First-principles data

crystal	space group	theory	remark	alloy formation enthalpy from the Cccm parent compounds BaGa2Se4 and BaAl2Se4 [meV/atom]
Ba2Al3GaSe8	Pm	HSE06	doubtful: it includes the strain energy of another functional's geometry	0.594